Calculated properties

BEEF-vdW predicts that RhNiAgIr₃ in Amm2, orthorhombic has a calculated electronic band gap of 0.00 eV.

DFT-HSE06 predicts that CuAgAl₂Te₄ in P1, triclinic ((001) biaxial strain, ε = +1%) has a calculated electronic band gap of 0.82 eV.